Crystal & Space group & Case & Theory & Remark & Result \\
\hline
Mn at a Si site of the [001] Σ5 (310) symmetric tilt grain boundary in C1 (CaF2-type) CoSi$_2$ & - & most stable site, one solute atom per 0.89 nm² & r²SCAN & - & closest Mn-Co separation at the solute atom 2.43 Å; closest Mn-Si separation at the solute atom 2.45 Å; Bader charge of the Mn solute 0.76 e; μ$_{Hirshfeld}$(Mn solute) 3.66 Bohr magnetons; Voronoi volume of the Mn solute 14.7 Å³ \\
monoclinic IGZO & P2/m, no. 10 & Li$_{\mathrm{Zn}}$–W$_{\mathrm{In}}$, Ga and Zn ordered in rows, charge +1, spin 1/2, on the In site with 6 O at a mean 2.19 Å, about C1 symmetry, nucleus: Li with 5 O at 1.93 to 2.23 Å, part of the defect, 3.62 Å from the atom with the most spin & HSE & sensitive to the k-mesh & smallest-magnitude principal component of the ⁷Li HFC tensor -0.52 MHz; intermediate-magnitude principal value of the ⁷Li hyperfine tensor -0.62 MHz; ⁷Li A-tensor eigenvalue with the largest absolute value 1.07 MHz \\
formation of adsorbed 1,3-cyclohexadiene and H* from cyclo[CH$_2$CH$_2$CH$_2$CHCHCH]* on Ir(100) & - & chd: 1,3-cyclohexadiene & rev-vdW-DF2 & this method missed its lab check & energy barrier for the surface reaction from the adsorbed initial state 0.39 eV \\
N on O's site near the interface of amorphous Al2O3 on amorphous InGa3Zn2O8 & - & 0.7 Å into the amorphous Al2O3 from interface 1, at a site bonded to 3 Al & r²SCAN & one site in one model; shallow levels aren't counted; includes a wider rearrangement of the stack; a charge that is stable in HSE06 wasn't tried in r2SCAN & q(E$_F$ = E$_{VBM}$), a-InGa$_3$Zn$_2$O$_8$ 1 e; stable charge state with the Fermi level at the conduction band minimum of a-InGa$_3$Zn$_2$O$_8$ -1 e \\
hexagonal gallium nitride & - & Mn$_{\mathrm{Ga}}$–F$_{\mathrm{i}}$, charge +1, spin 1, about Cs symmetry, nucleus: Ga with 4 N at 1.93 to 2.01 Å, 3.24 Å from the atom with the most spin, mean of 2 alike & HSE & may be spin-contaminated; the isotropic part lacks core polarization & ⁶⁹Ga A-tensor eigenvalue of least magnitude 27.6 MHz; ⁶⁹Ga principal hyperfine coupling constant (second largest in magnitude) 27.7 MHz; ⁶⁹Ga principal hyperfine coupling constant (largest in magnitude) 32.9 MHz \\
amorphous Ga-Zn oxide (Ga:Zn = 2:1) & - & O atom (of a hydroxyl; neighbours Ga at 1.88 Å (which has 4 O), Ga at 1.89 Å (4 O); H at 0.998 Å; 1.0 Å from the defect) at an O vacancy holding two H (charge +2; as one H on metal and a hydroxyl; the missing O was bonded to 2 Ga and 2 Zn; nearest metals Ga at 1.9 Å, Zn at 1.9 Å, Ga at 2.4 Å, Zn at 2.5 Å and Zn at 3.3 Å) & LAK ΔSCF on r²SCAN geometries & a learned potential made the glass; without the cell's charged background, about 0.2 eV higher per unit of positive charge & O 1s BE shift vs. mean O BE of the defect-free film 1.91 eV \\
P42/nmc tetragonal Hf$_{0.5}$Zr$_{0.5}$O$_2$ containing 6.25% barium and 12.5% niobium on the metal sites & - & stress-free, one quasi-random Hf13Zr13Nb4Ba2O64 cell & HSE06 on r²SCAN+rVV10 geometries & not checked against measurements; the tetragonal cell is distorted, and is tetragonal only on average & highest occupied state relative to that of the ferroelectric Pca2_1 phase (anion alignment) -0.30 eV; conduction band edge relative to that of the polar Pca21 phase, with levels aligned at the anions 0.17 eV \\
monoclinic hafnium oxide & P2$_1$/c, no. 14 & Mg$_{\mathrm{Hf}}$–Vac$_{\mathrm{O}}$, on the O site with 3 Hf neighbours at a mean 2.08 Å, net spin 0 μB at charge 0 and 1 μB at charge -1, in a metastable form at charge 0 & HSE & the host also self-traps holes; such values missed their lab check & full width at half maximum of the emission band at 0 K for hole capture at charge -1 0.52 eV \\
the reaction (CH3)3CNH2* → CH3C(CH2)(CH3)NH2* + H* on Ru(0001) precovered with 1.9 (Cp) per nm² & - & 1.59 nm² cell & rev-vdW-DF2 & this method missed its lab check on clean surfaces' barriers & energy barrier for the surface reaction from the adsorbed initial state 0.65 eV \\
third transition state in the aqueous cleavage of the Si-As bond of SiH2(OH)-AsH2 (a cluster model of arsenic-doped silicon) by water (helped by NH3) & - & 3 further explicit waters, etchant at 1 mol/L, associative path; at this point: H transfer & B3LYP-D4/C-PCM & - & silicon–arsenic separation along the bond to the leaving group 4.121 Å; imaginary frequency (absolute value) 1234 cm-1 \\
a-In–Ga–Zn–O with cation ratio In:Ga:Zn = 5:1:6 & - & O atom (bonded to 2 In and 2 Zn; 2.91 Å from the defect) at an O vacancy (charge +2; the missing O was bonded to 4 Zn; nearest metals Zn at 2.5 Å, Zn at 2.6 Å, Zn at 2.6 Å, Zn at 2.9 Å and Zn at 3.0 Å) & LAK on r²SCAN geometries & such values missed their lab check; a learned potential made the glass & NQCC C_Q for ¹⁷O -1.54 MHz \\
(O$_2$)_i in a-InGaO (In:Ga = 3:1) & - & - & HSE & a learned potential made the glass; not checked against measurements, and a related check on crystals missed & SD of ε(0/-2) over sites next to voids 0.22 eV; SD of ε(0/-1) over sites next to voids 0.39 eV; SD of ε(-1/-2) over sites next to voids 0.20 eV \\
amorphous In-Zn oxide (In:Zn = 1:5) & - & O atom (neighbours Zn at 1.97 Å (which has 4 O), Zn at 1.98 Å (4 O), Zn at 2.09 Å (4 O), In at 2.10 Å (6 O)), defect-free, quenched sample 6, 1 eV broadening, energy scale calibrated to ZnO's measured peak & r²SCAN with half a core hole & not checked against measurements; a learned potential made the glass & maximum cross-section σ$_{max}$ of the 1st of 4 O K-edge absorption peaks 0.85 Mb; σ$_{peak}$ (O K-edge, 2nd of 4 peaks) 1.27 Mb; O K-edge XANES peak cross-section (peak 3 of 4) 0.43 Mb; photoabsorption cross-section σ at O K-edge peak 4 of 4 0.52 Mb \\
amorphous In-Ga-Zn oxide (In:Ga:Zn = 10:1:1) & - & O atom (bonded to 3 In; to 3 In and 1 Ga without the defect; 2.55 Å from the defect) at interstitial H (charge +1; as a hydroxyl; nearest metals Ga at 2.4 Å, In at 2.6 Å, In at 2.8 Å, In at 2.9 Å and Zn at 3.2 Å) & r²SCAN & such values missed their lab check; a learned potential made the glass; includes a lasting rearrangement of the glass & NQCC C_Q for ¹⁷O 4.76 MHz; electric field gradient asymmetry parameter 0.45 \\
reaction RhCl(CO)$_2$* → RhCl(CO)* + CO* on Al/Rh-terminated RhAl(110) precovered with 5.9 CH$_3$ per nm² & - & 1.01 nm² cell & optB88-vdW//rev-vdW-DF2 & the same calculation in rev-vdW-DF2 missed its lab check on clean surfaces' barriers & transition-state energy relative to that on the clean surface, both referenced to the gas phase 0.82 eV \\
β-gallium oxide & C2/m, no. 12 & N$_{\mathrm{O}}$–S$_{\mathrm{O}}$, charge 0, spin 1/2, on the O site with 3 Ga at a mean 1.91 Å and the O site with 3 Ga at a mean 1.87 Å, about C1 symmetry, nucleus: O with 3 Ga at 1.85 to 1.97 Å, 2.64 Å from the atom with the most spin & DD-PBE0 on HSE06 geometries & this charge is never the stable one & Fermi contact hyperfine coupling a$_{iso}$ of ¹⁷O -22.4 MHz; ¹⁷O anisotropic HFCC A$_{aniso}$ (A∥ = A$_{iso}$ + 2A_aniso) -10.2 MHz; ¹⁷O C$_Q$ 5.50 MHz; net unpaired spin inside the atomic Voronoi polyhedron 0.057 electrons \\